First-principles data

compound, method, remark, "shortest interfacial Ti–N bond, adsorbate Ti to surface N [Å]", shortest Ti_ads–Ti_surf distance [Å], "shortest interfacial F–Ti bond, adsorbate F to surface Ti [Å]", "shortest interfacial N–Ti bond, adsorbate N to surface Ti [Å]", maximum Ti-F bond length within the adsorbate [Å], intramolecular F–H bond length of the adsorbed species [Å]
Ti(HF)NF on N/Ti-terminated TiN(100), rev-vdW-DF2, "some starts fell apart, so it may be short-lived", 1.97, 2.76, 2.16, 1.84, 2.21, 1.01